First-principles data

Task: estimate the r²SCAN ΔSCF on r²SCAN+rVV10 geometries result for a surface Zn atom (bonded to 5 O; 1.2 Å below the adsorbate-free surface's top heavy atom; one of 2 alike) beside intact adsorbed iPrOH on hydroxylated wurtzite ZnO(0001) (5.6 bridging OH/nm²) (at a coverage of 0.92/nm²) (remark: the slab has an unscreened polarization field; at best metastable, as a reacted form is lower; a bond of the surface opens).
Answer: core-hole screening contribution to the Zn 2p3/2 BE shift relative to the substrate signal 0.33 eV